CoNiB2 (Pmn21) by LDA (remark: doubtful: it includes the strain energy of another functional's geometry) => ΔEf -0.39 eV atom⁻¹